DFT results

Task: estimate the MACE-MPA-0 (machine-learned potential) result for tantalum niobium silicide (TaNbSi) (P3m1).
Answer: shear modulus (VRH average) 26.71 GPa, Young's modulus E in the Hill approximation 75.61 GPa, second-order elastic constant C11 170.9 GPa, second-order elastic constant C12 110.8 GPa, second-order elastic constant C13 156.3 GPa and second-order elastic constant C33 259.8 GPa